Computed values

At the r²SCAN level, an Al_Ga center (site 1 of 3) in tetragonal La₂Au₃ZnGa₄ in P-4m2 (1 in every 16 substituted) shows an energy of substitution of -0.25 eV.
According to optB86b-vdW, NaCl-type plutonium monoantimonide(001) surface (9.2 Å thick film) has a vacuum work function of 4.10 eV.
At the HSE06 level, rhombohedral CoPt₂Ni(11-20) surface in R-3m (4.0 Å thick film) (remark: doubtful: it includes the strain energy of another functional's geometry) shows a γ_surf of 2.00 J m-2.
According to r2SCAN+D3(BJ)-ATM, monoclinic ScSeS(100) surface in P2₁ (14.7 Å thick film) (remark: doubtful: the cells may differ in a second way, such as a distortion that only some of them made, so their differences needn't come from the stated change) has a CBM depth below vacuum of 3.82 eV.
At the PBEsol level, tetragonal ordered EuRhAl₄Si₁.₅Ge₀.₅ in I4mm shows a net magnetic moment μ of 0.85 μB per atom.
According to HSE06, a Hf_Sc center (6-fold site) in monoclinic Sc₂CoSiGe in C2/m (1 in every 12 substituted) has a density of states N(E) averaged over approximately E_F ± 0.4 eV of 0.411 states/eV per atom.
According to PBEsol, Co5Pt3Pd2 in P4/mmm has a B_0 of 236 GPa.
At the LDA level, tetragonal BaYAg₂(110) surface in P4/mmm (10.6 Å thick film) shows a density of states N(E) averaged over approximately E_F ± 0.2 eV of 0.946 states/eV per atom.
At the PBE0 level, a Zn_Cd center (next to 1 Se and 3 Te) in trigonal ordered CdSe₀.₅Te₀.₅ in P3m1 (1 in every 16 substituted) shows a theoretical maximum gap around the Fermi energy of 1.738 eV and a theoretical gap between the highest occupied and lowest unoccupied levels of 1.738 eV.
At the r2SCAN+rVV10 level, a Lu_Sc center in hexagonal CaScB₄ in P6/mmm (1 in every 4 substituted) shows a density of states N(E) averaged over approximately E_F ± 0.4 eV of 0.219 states/eV per atom.
According to r²SCAN, a Hg_Al center (site 2 of 2) in monoclinic Ga₃Al₄N₇ in C2/m (1 in every 16 substituted) has a unit-cell parameter a of 9.319 angstrom, a b-axis length of 4.149 angstrom, a lattice parameter c of 6.550 angstrom, an average distance from the dopant site to its 6 nearest neighbors of 2.246 angstrom and a relative change in volume per atom of 2.512 %.
According to PBEsol+DMFT, a Nb_Si center (site 2 of 4) in 8H-silicon carbide (x_Nb = 12.5%) has a largest long-lived d-shell local moment in the paramagnetic state of 0.169 μB and a maximum equal-time d-shell moment of 1.637 μB.